Task: estimate the CCSD(T)//ωB97X-D3(BJ) result for the gas-phase dissociative ionization e⁻ + InMe2Ph → InMePh + CH3⁺ + 2 e⁻ (remark: not checked against measurements).
Answer: thermochemical threshold energy at 0 K 12.56 eV